| compound | symmetry | system | theory | remark | result |
|---|---|---|---|---|---|
| tetragonal Ni3 Sb1 | I4/mmm, tetragonal | (100)-oriented surface, 9.2-Å-thick slab | HISS | - | theoretical band gap 0.00 eV |
| tetragonal Mo1 Nb3 Ru2 | P4/mmm, tetragonal | (110)-oriented surface, 6.7-Å-thick slab | r2SCAN | - | mean distance to the nearest neighbour 2.677 Å; distance between the film's outermost nuclei 4.565 Å; shortest distance between two atoms 2.573 Å |
| tetragonal Fe6 Ga1 V1 | P4/mmm, tetragonal | - | r²SCAN+rVV10 | doubtful | density of states within about 0.4 eV of the Fermi level 0.600 states/eV per atom; spin polarisation near the Fermi level -25.57 %; largest spin moment on one atom 2.704 μB |
| monoclinic I2 O4 Pb3 Te1 | C2, monoclinic | neutral vacant Pb site (site 3 of 3), 30-atom supercell, referenced to the pure elements | r2SCAN | - | formation energy 4.31 eV |
| trigonal Ga2 Mn2 Sn1 | P-3m1, trigonal | (0001)-oriented surface, 5.0-Å-thick slab | LDA | - | magnetic moment 1.39 μB/atom |
| Cd2SSe | P-4m2 | - | SCAN | - | theoretical widest gap near the Fermi level 1.105 eV; theoretical gap between filled and empty levels 1.105 eV |
| orthorhombic Cu1 Fe1 Pt1 | Imm2, orthorhombic | (010)-oriented surface, 9.1-Å-thick slab | PBEsol | - | work function 4.77 eV |
| tetragonal Mg1 Te1 | P42/mnm, tetragonal | neutral vacant Te site, Mg-rich limit, 32-atom supercell | HSE06 | doubtful: it includes the strain energy of another functional's geometry | formation energy 1.87 eV |
| monoclinic Al2 As1 Ga4 Sb5 | C2, monoclinic | (100)-oriented surface, 19.2-Å-thick slab | PBEsol | - | ionization potential 4.65 eV |
| trigonal B1 Ba2 Br1 O3 | P-3m1, trigonal | Ge atom occupying a B lattice site, 1 in every 6 substituted | evGW@r²SCAN | - | theoretical gap between filled and empty levels 3.232 eV |
| chalcopyrite ZnSnSb2 | - | vanadium atom occupying a Sn lattice site, 1 in every 8 substituted | MACE-MPA-0 (machine-learned potential) | - | substitution energy 1.55 eV |
| AgCd | Pm-3m | (110) surface, 11.7 Å film | LDA | doubtful | density of states within about 0.2 eV of the Fermi level 0.363 states/eV per atom |